elementary step C₂H₅* + O* → C₂H₄* + OH* on Rh(111)
functional: optB88-vdW//rev-vdW-DF2
remark: the same calculation in rev-vdW-DF2 missed its lab check
transition-state energy relative to the separately adsorbed reactants: 1.19 eV

reaction acac* + HI* → Hacac* + I* on Mo(110), Hacac: acetylacetone (enol), acac: acetylacetonate
functional: r2SCAN+rVV10//rev-vdW-DF2
remark: the same calculation in rev-vdW-DF2 missed its lab check
transition-state energy relative to the separately adsorbed reactants: 0.09 eV

elementary step Ir(CH₂CHCH₂)₃* + O* → Ir(CH₂CHCH₂)₂(CH₂CHCH)* + OH* on Ir(111)
functional: optB88-vdW//rev-vdW-DF2
remark: the same calculation in rev-vdW-DF2 missed its lab check
transition-state energy relative to the separately adsorbed reactants: 0.91 eV

reaction Ru(EtCp)(dmpd)* + O* → Ru(EtCp)* + CH3C(CH2)CHC(CH3)CH2O* on Ru(0001), dmpd: 2,4-dimethylpentadienyl
functional: r2SCAN+rVV10//rev-vdW-DF2
remark: the same calculation in rev-vdW-DF2 missed its lab check; an adsorbed state has a lower form, perhaps behind a barrier; the path may rise further; a lower path, on which other bonds change too, may exist; only an estimate, as no saddle converged
transition-state energy relative to the separately adsorbed reactants: 1.46 eV

conversion of adsorbed Ti(N(CH₃)₂)2Cl₂ and AlH₂ species into adsorbed Ti(N(CH₃)₂)2Cl and AlH₂Cl species on Al₃Ti(110) with Al termination
functional: optB88-vdW//rev-vdW-DF2
remark: the same calculation in rev-vdW-DF2 missed its lab check
transition-state energy relative to the separately adsorbed reactants: 0.52 eV